Computed values

With MACE-MPA-0+D3(BJ) (machine-learned potential), we obtain for Cu2TlGaSe4 (copper thallium gallium selenide) (I-42m, no. 121) a min. optical phonon freq. at Γ (imag. as negative) of 41.26 cm⁻¹.
With SOGGA, we obtain for intermetallic LaYAgZn (F-43m, no. 216) a ΔEf of -0.24 eV per atom.
Calculations on BaPbPtO3 (barium lead platinum oxide) (C2/m, no. 12) with r2SCAN+rVV10 yield a ΔEf of -1.57 eV per atom.
With r2SCAN+D3(BJ)-ATM, we obtain for CsPtO6I (P312, no. 149) an average electron effective mass of 1.56 m_0.
With DFT-PBEsol, we obtain for intermetallic YPdGa6 (P4/mmm, no. 123) a mean atomic volume of 18.0 A^3/atom.
With mBEEF, we obtain for SnSi6C (P3m1, no. 156) a calculated Eg of 0.00 eV.
With vdW-DF3-opt1, we obtain for intermetallic PdNiAgIn2 (P3m1, no. 156) an electronic density of states near the Fermi level (within about 0.2 eV) of 0.525 states/eV per atom.
With DFT-PBEsol, we obtain for BaZn2GeGa (I4mm) an electronic density of states near the Fermi level (within about 0.2 eV) of 0.322 states/eV per atom, a polycrystalline shear modulus in the Voigt-Reuss-Hill approximation of 39.39 GPa, a Hill-averaged Young's modulus of 96.65 GPa, an elastic constant C11 of 104.5 GPa, an elastic constant C12 of 29.93 GPa and an elastic constant C13 of 42.80 GPa.
Calculations on Zr2Sn2PtS10 (P-3m1) (at 1.5 GPa) with PET-OMat-S+D3(BJ) (machine-learned potential) yield a min. optical phonon freq. at Γ (imag. as negative) of 20.61 cm⁻¹.
With SevenNet-l3i5 (machine-learned potential), we obtain for intermetallic La2Pt4ZnAg3 (C222, no. 21) (+2% (100) biaxial strain) a strain energy Es of 7.702 meV atom⁻¹ and an average in-plane stress (σxx + σyy)/2 (tensile > 0) of 2.926 GPa.
Calculations on MoS3 (Imma) (+2% biaxial strain in the (001) plane) with WC yield an electronic density of states near the Fermi level (within about 0.2 eV) of 0.679 states/eV per atom.
With DFT-r2SCAN, we obtain for RbIO3 (Pmn2_1, no. 31) (at the lattice parameters of CsIO3) a median energy of optical transitions of 8.141 eV.